With r2SCAN+rVV10, we obtain for the β-Si₃N₄(0001) surface with NH₂ and NH densities of 6.0 and 6.0 per nm², after 5.3 HCl per nm² were adsorbed (1.50 nm² surface cell) a n_bb,broken per simulation cell of 0.0.
Calculations on the gas-phase silylation Pt(CH3)2(cod) + Si2H6 → Pt(SiH3)(CH3)(cod) + SiH3CH3 (cod: 1,5-cyclooctadiene) with PBE0-D3(BJ)//ωB97X-D3(BJ) (remark: not checked against measurements) yield a Δ_rH(298 K) of -86.4 kJ/mol.
Calculations on the gas-phase reaction HfEt(NMe2)3 → HfH(NMe2)3 + C2H4 with transition-state theory on r2SCAN-D4//PBE0-D3(BJ) (remark: not checked against measurements) yield a log10 of the high-pressure-limit rate constant in s⁻¹ at 200 °C of -2.9, a log10 of the high-pressure-limit rate constant in s⁻¹ at 300 °C of -0.2 and a log10 of the high-pressure-limit rate constant in s⁻¹ at 400 °C of 1.8.
Calculations on Ni-substituted polar orthorhombic HfO₂ with Ni on 3.12% of cation sites and 1.56% of the O sites vacant to compensate it (no applied stress, Hf₃₁NiO₆₃ quasirandom supercell (one configuration), homogeneous reversal via polar-spacer layer interchange) with r2SCAN+rVV10 (remark: this method missed its lab check; another path to the same state is lower; real films switch at far lower fields) yield an E_c (intrinsic, max. path slope, forward) of 17.9 MV/cm and an intrinsic E_c from the steepest slope of the path (backward) of 15.3 MV/cm.
Calculations on gaseous TiHCl2 (name: dichlorohydridotitanium) with ωB97M-V//ωB97X-D3(BJ) yield a Ti 3d AO contribution to the ionized MO (vertical ionization) of 76 %, a Ti 4s AO contribution to the ionized MO (vertical ionization) of 13 %, a weight of the vertical-ionisation hole orbital outside the span of the occupied free-atom shells of 6 % and an RMS radius of the orbital vacated by vertical ionization of 1.2 Å.
With DFT-HSE06, we obtain for In on Hf's site next to a vacancy of O in monoclinic HfO2 [P21/c] (charge -2, spin 1/2, on the O site with 3 Hf at a mean 2.08 Å, about C1 symmetry, nucleus: Hf with 7 O at 2.08 to 2.23 Å, 3.33 Å from the atom with the most spin) (remark: hardly checked against measurements for such a metal; the orbital term is left out, and may be large; the isotropic part lacks core polarization) an A_iso(¹⁷⁷Hf) of -12.8 MHz and a ¹⁷⁷Hf dipolar HFC A_dip (A∥ = A_iso + 2A_dip) of 3.30 MHz.
Calculations on the band of the symmetric Si-Cl stretch of Cl bonded to Si (mixed with the motion of the slab's own bonds; skeletal bend at Si bonded to three Cl and O; one mode per cell) at the reacting site after the step O-H* + SiCl4 → O-SiCl3* + HCl on amorphous SiO2 with 4.1 OH per nm² (1.5 nm² cell) with DFT-PBEsol (remark: one small patch, and a learned potential made the glass; the product may have lower forms) yield a mean bond length ⟨r⟩ of the stretching bonds of 2.036 Å.
Calculations on HF* → F* + H* on Ru(0001) with optB88-vdW//rev-vdW-DF2 (remark: not checked against measurements) yield a ΔE_rxn (species adsorbed separately) of -0.78 eV.
With binary-encounter-Bethe (BEB) theory on Hartree-Fock orbitals with an ωB97M-V threshold, we obtain for gaseous GeMeEt (name: ethyl(methyl)germanium) (remark: not checked against measurements) a total electron-impact ionization cross section Q_ion(10 eV) of 0.587 Å², a total electron-impact ionization cross section Q_ion(12 eV) of 1.34 Å², a total electron-impact ionization cross section Q_ion(15 eV) of 2.59 Å², a total electron-impact ionization cross section Q_ion(20 eV) of 5.50 Å², a total electron-impact ionization cross section Q_ion(30 eV) of 9.41 Å² and a total electron-impact ionization cross section Q_ion(50 eV) of 12.3 Å².
With B2GP-PLYP-D3(BJ)//ωB97X-D3(BJ), we obtain for the gas-phase ion-pair formation e⁻ + AlMe(NMe3) → Al(NMe3)⁺ + CH3⁻ + e⁻ (remark: not checked against measurements) a thermodynamic energy threshold E_thr at 0 K of 7.46 eV.
With PBEsol ΔSCF on r2SCAN+rVV10 geometries, we obtain for a C atom (bonded to 3 H and C; one of 2 alike) of intact adsorbed tricarbonyl(2,3-dimethylbutadiene)ruthenium on bare Mo(110) (coverage 0.89 per nm²) (remark: not checked against measurements; at best metastable, as a reacted form is lower; a charge-transfer final state, so the main line may lie higher) a core-level C 1s binding-energy shift (relative to C bonded to 3 H and C in gaseous Ru(dmbd)(CO)3, after adding the adsorbate-free surface's work function) of -1.12 eV.
Calculations on Al-terminated Al₃Ta(110) with an adlayer of Al(CH₃) (surface cell area 1.4 nm²) with optB88-vdW//rev-vdW-DF2 (remark: not checked against measurements) yield an adsorbate formation energy averaged over the layer, 12.2 nm⁻², with chemical potentials set by Al(s), CH₄(g) and H₂(g) of 0.64 eV.
Calculations on a free pair of neutral magnesium and mercury atoms (different orbitals for different spins, lowest state found) with scalar-relativistic r2SCAN yield a ⟨S²⟩(R = 0.25 Å) of 2.03, a ⟨S²⟩(R = 0.3 Å) of 0.00, a ⟨S²⟩(R = 0.35 Å) of 2.01, a ⟨S²⟩(R = 0.4 Å) of 2.01, a ⟨S²⟩(R = 0.45 Å) of 2.01 and a ⟨S²⟩(R = 0.5 Å) of 2.01.
With DFT-r2SCAN, we obtain for a Ga atom (bonded to 4 O; 3.66 Å from the defect) at interstitial H (charge +1; as a hydroxyl; nearest metals Ga at 2.5 Å, In at 2.8 Å, In at 2.9 Å, In at 3.0 Å and In at 3.0 Å) in low-density a-InGaZnO₄ model with ρ = 4.75 g·cm⁻³ (remark: not checked against measurements; a learned potential made the glass; includes a lasting rearrangement of the glass; without the cell's charged background, about 0.2 eV higher per unit of positive charge; with the core hole its sign may differ) an initial-state gallium 1s core-electron binding energy minus its mean value in the film without defects of -0.23 eV and a Ga 1s binding energy shift in the initial-state approximation, relative to the same atom without the defect of 0.06 eV.
Calculations on the reaction O-H* + Sn(tBu)(NMe2)3 → O-Sn(tBu)(NMe2)2* + HNMe2 (first ligand exchange) on hydroxylated β-Ga2O3(010), with 5.8 terminal OH and 5.8 bridging OH per nm² (1.37 nm² cell) with rev-vdW-DF2//r2SCAN+rVV10 (remark: not checked against measurements) yield an adsorption energy before reaction, E(adsorbed) − E(separated) of -1.25 eV and an E(separated products, best site found) − E(separated reactants) of -1.32 eV.
With r2SCAN-D4//PBE0-D3(BJ), we obtain for the gas-phase reaction AlH2Br → AlH2 + Br (remark: not checked against measurements) a bond dissociation enthalpy at 298 K of 426.7 kJ/mol.
Calculations on SiCl₃CH₂CHCH₂* → CH₂CHCH₂* + SiCl₃* on Si-terminated IrSi(011) (lattice parameters b < a < c) with optB88-vdW//rev-vdW-DF2 (remark: not checked against measurements) yield a ΔE_rxn (species adsorbed separately) of -1.05 eV.
With DFT-r2SCAN, we obtain for H_i defect in amorphous In-Ga-Zn oxide, cation ratio In:Ga:Zn = 1:4:1 (hydroxyl on Zn and Ga (O–metal distances 2.01 and 2.01 Å in that order), charge +1, closest O to H outside the hydroxyl at 2.23 Å) (remark: a learned potential made the glass; this method's wavenumbers just missed their lab check) a harmonic O-H stretching frequency of 3740 cm-1, a d(O–H) of 0.966 Å and a Q_B(H) of 0.56 e.
Calculations on the reaction O-[C3H9Si]* + AlMe2(OiPr) → O-AlMe(OiPr)* + [C3H9Si]Me (AlMe2(OiPr) = isopropoxodimethylaluminium) at a full inhibitor layer of (dimethylamino)trimethylsilane (bound by SiMe3(NMe2) + H* → SiC3H9* + C2H7N; 2.7 per nm²) on amorphous Al2O3 with 7.2 OH per nm² (1.11 nm² cell) with r2SCAN+rVV10 (remark: one patch of a glass that a learned potential made; the slab has a lower form) yield a d(Si–C) of the reacting pair at the TS of 2.11 Å, a d(Al–O) of the reacting pair at the TS of 1.75 Å, a d(Si–O) of the reacting pair at the TS of 1.95 Å and a d(Al–C) of the reacting pair at the TS of 2.15 Å.
Calculations on gaseous Ta(NtBu)(NEtMe)3 (name: (tert-butylimido)tris(ethylmethylamido)tantalum (TBTEMT)) with ωB97M-V//ωB97X-D3(BJ) (remark: not checked against measurements) yield a vertical IE of 7.48 eV and an adiabatic ionization energy (AIE) of 6.96 eV.
Calculations on Cl at the Cu Σ3 (111)[11̄0] symmetric tilt GB (fcc) (substitutional at a Cu site 2.1 Å from the GB plane, one solute per 0.66 nm²) with DFT-r2SCAN (remark: this method missed its lab check) yield a dopant or impurity segregation energy, bulk Cu substitutional site as zero (negative if trapped) of 0.01 eV.
With optB88-vdW//r2SCAN+rVV10, we obtain for the reaction Hacac → acac* + H* (by O-H scission; Hacac = acetylacetone (enol)) on hydroxylated monoclinic ZrO2(-111), with 4.5 bridging OH per nm² (1.33 nm² cell) (remark: not checked against measurements) a reaction energy from the separated reactants to the adsorbed products of -1.59 eV.
Calculations on a Ga atom (neighbours O at 1.84, 1.86 and 1.91 Å; H at 1.61 Å; nearest metal Ga at 2.86 Å; 1.55 Å from the defect) at an O vacancy holding one H (charge 0; as H on metal; the missing O was bonded to 2 Ga and 1 Zn; nearest metals Ga at 1.6 Å, Ga at 2.0 Å, Zn at 2.2 Å, Ga at 3.3 Å and Ga at 3.5 Å) in a-GaZnO (Ga:Zn = 1:1) with DFT-r2SCAN (remark: a learned potential made the glass; it may ionize in a larger cell; this form is never the stable one in HSE06) yield a s contribution to the local spin moment in the PAW sphere of -0.006 electrons, a p-projected spin density integrated over the atomic PAW sphere of -0.001 electrons and a d-projected spin population within the atomic PAW sphere of 0.013 electrons.
Calculations on a free pair of neutral phosphorus and molybdenum atoms (zero of energy at infinitely separated atoms, lowest electronic state obtained) with scalar-relativistic MP2 (remark: not checked against measurements) yield an interaction energy at a separation of 2 Å of -2.216 eV.
With PBE0-D3(BJ), we obtain for the gas-phase reaction ZrCl3(NMe2) → ZrCl2(NMe2) + Cl (remark: not checked against measurements) a bond dissociation enthalpy at 298 K of 483.2 kJ/mol and an entropy of reaction at 298 K and 1 bar of 131 J/(mol K).
With DFT-r2SCAN, we obtain for AlRu [Pm3̄m, No. 221] (uniaxial tension along [111] superimposed on a constant hydrostatic pressure of 8 GPa, other stress components relaxed, stress and strain relative to the hydrostatic state) (remark: run without spin, though a magnetic state lies lower at the highest stress; past the first instability in r2SCAN) an enthalpy per atom at 30% tensile strain relative to zero strain of 507.7 meV atom⁻¹.
With TASK on r2SCAN geometries, we obtain for Si₃Ge:Sn (P-4m2, [Sn] = 2.5×10²⁰ cm⁻³, 0.694% of Si sites) (ordered alloy, periodic array of neutral dopants, site beside 2 Si and 2 Ge, at the undoped r2SCAN lattice, site symmetry mm2, no spin-orbit coupling) (remark: the same calculation in HSE06 missed its lab check; another form is close in energy, and other methods may prefer it) a calculated dopant-induced band-gap change ΔE_g between host-derived band edges of -0.012 eV.
With DFT-HSE06, we obtain for Nb on In's site in bixbyite In2O3 [Ia-3] (in its lowest form at each charge) (remark: not checked against measurements) a lowest eigenvalue of the elastic dipole tensor in charge state +2, with the Fermi level at the VBM (positive for lattice expansion) of -2.6 eV, an intermediate principal value of the elastic dipole tensor (positive = expansive) for charge state +2, Fermi level at the VBM of -2.4 eV and a maximum eigenvalue of the elastic dipole tensor P_ij for q = +2 and E_F = E_VBM (positive = expansive) of -1.5 eV.
Calculations on a Zn atom (bonded to 4 O at 1.90 to 2.07 Å) in a-GaZnO (Ga:Zn = 2:1) (defect-free, melt-quenched sample 2) with DFT-r2SCAN (remark: such values missed their lab check; a learned potential made the glass) yield a C_Q(⁶⁷Zn) of -17.3 MHz and a quadrupolar asymmetry parameter η_Q of 0.58.
Calculations on Ir3Sn7 [Im-3m] (r2SCAN structure) with PBEsol + Boltzmann transport with a constant relaxation time (remark: the same calculation in r2SCAN missed its lab check on Hall coefficients for a constant mean free path) yield an ordinary R_H (295 K, B → 0) of 81.3 ×10⁻¹⁰ m³/C.
With DD-RSH-CAM, we obtain for interstitial Cl in YAG (Y3Al5O12) [Ia-3d] (remark: a lower state may be missing; a further charge may be stable; this method missed its lab check) a highest stable charge q of 3 e.
Calculations on a Ga–Te defect pair (Ga_{Si}–Te_{Si}) in Si (charge +1, atom: Te with 3 Si at 2.60 Å and 1 Ga at 2.72 Å, part of the defect) with HSE06 ΔSCF on r2SCAN geometries (remark: such values missed their lab check, which had only other elements; one k-point can split like atoms by about 0.3 eV) yield a Te 3d binding energy minus that of tellurium substituting for silicon in charge state +2 of -0.60 eV.